First-principles data

With LDA, we obtain for Ni8CN (Fm-3m) (remark: doubtful: it includes the strain energy of another functional's geometry) a formation energy of 0.1 eV per atom. With PBEsol, we obtain for γ-MgH2 (Pbcn, no. 60) (started as Pbcn) a formation energy of -0.2 eV per atom. Experimentally, MgH2 (P42/mnm) has a formation enthalpy of -75.3 kJ/mol (298.15 K). Calculations on CrFe3 (R-3m) with r²SCAN (remark: not the ground state; doubtful: it includes the strain energy of another functional's geometry) yield a formation energy of 0.3 eV per atom. Calculations on the silver copper oxide AgCuO (Cmme, no. 67) with PBE (remark: doubtful: it includes the strain energy of another functional's geometry) yield a formation energy of -0.2 eV per atom. Calculations on ZrSiO4 (P-4m2, no. 115) with PBE (remark: doubtful: it includes the strain energy of another functional's geometry) yield a formation energy of -2.5 eV per atom. In experiments on ZrSiO4 (phase not stated), the formation enthalpy is -2034.7 kJ/mol (298 K). With revPBE, we obtain for the niobium zirconium tungsten nitride NbZr2W3N6 (P3m1, no. 156) (remark: doubtful: it includes the strain energy of another functional's geometry) a formation energy of -0.7 eV per atom. With PBEsol, we obtain for TaSi5C2Ge4 (Pm, no. 6) a formation energy of 0.2 eV per atom. Calculations on Cd4SSeTe2 (Pm) with revPBE+D3(BJ) yield a formation energy of -0.4 eV per atom. With optB88-vdW, we obtain for W2STe3 (P3m1, no. 156) a formation energy of -0.2 eV per atom. Calculations on the iron platinum boride FePtB (Ima2, no. 46) with MACE-MPA-0 (machine-learned potential) yield a formation energy of -0.1 eV per atom. With optB88-vdW, we obtain for cubic Laves phase NaPt2 a formation energy of -0.4 eV per atom. Calculations on HfPtS2Se2 (C2/m) with vdW-DF-C09 yield a formation energy of -1.0 eV per atom. With rev-vdW-DF2, we obtain for GeS (Cmcm) a formation energy of -0.4 eV per atom. In the lab, GeS (orthorhombic, Pnma) shows a formation enthalpy of -69 kJ/mol. Calculations on AgLiTaNbO6 (R3, no. 146) with SevenNet-l3i5+D3(BJ) (machine-learned potential) yield a formation energy of -2.2 eV per atom. With PBE+U, we obtain for the gadolinium thallium oxide GdTlO2 (Pnma, no. 62) a formation energy of -2.5 eV per atom. With rSCAN, we obtain for the tantalum hafnium selenide TaHfSe4 (P2/m, no. 10) (remark: doubtful: it includes the strain energy of another functional's geometry) a formation energy of -1.2 eV per atom. Calculations on the Fe-Cd-Sn compound Fe3CdSn (R3m, no. 160) with PET-OMat-S (machine-learned potential) yield a formation energy of 0.1 eV per atom. Calculations on the silver lithium tantalum oxide AgLiTa2O6 (R3, no. 146) with MACE-MPA-0 (machine-learned potential) yield a formation energy of -2.5 eV per atom. With PBEsol, we obtain for HfSi7C8 (P3m1, no. 156) (remark: doubtful: it includes the strain energy of another functional's geometry) a formation energy of -0.2 eV per atom. With PBE, we obtain for the Cu-Zr compound CuZr (Cm, no. 8) a formation energy of -0.1 eV per atom. With PBE+D3(BJ), we obtain for WMoP2Br2 (P-6m2, no. 187) a formation energy of 0.0 eV per atom. Calculations on RbGaSiO4 (P63, no. 173) with LDA (remark: doubtful: it includes the strain energy of another functional's geometry) yield a formation energy of -2.5 eV per atom. Calculations on GaScBN3 (P3m1, no. 156) with PBE yield a formation energy of -0.6 eV per atom. Calculations on the gallium indium nitride GaInN2 (P-4m2, no. 115) with PBE+D3(BJ) yield a formation energy of -0.2 eV per atom. With r2SCAN+rVV10, we obtain for PtN6H12O4 (C2/m, no. 12) (remark: doubtful: the cells may be in different spin or electronic states, so their differences needn't come from the stated change) a formation energy of -0.4 eV per atom. With PET-OMat-S (machine-learned potential), we obtain for CdHgSTe (P3m1) a formation energy of -0.3 eV per atom. With LDA, we obtain for the indium gallium telluride InGaTe2 (P-6m2, no. 187) (remark: doubtful: it includes the strain energy of another functional's geometry) a formation energy of -0.3 eV per atom. Calculations on Fe3Ga3N4Cl4 (Imm2) with MACE-MPA-0 (machine-learned potential) yield a formation energy of -0.3 eV per atom. With PBE+U, we obtain for the Eu-Sm-Fe-In compound Eu2Sm9Fe4In9 (Cmmm, no. 65) a formation energy of -0.3 eV per atom. With PBE, we obtain for the yttrium iron silicide YFe4Si (P6/mmm, no. 191) a formation energy of -0.3 eV per atom. Calculations on IrPtNiAl3 (P4mm) with r²SCAN yield a formation energy of -0.9 eV per atom. Calculations on the cesium niobium oxide CsNbO3 (R3m, no. 160) with PBEsol (remark: doubtful: it includes the strain energy of another functional's geometry) yield a formation energy of -2.4 eV per atom.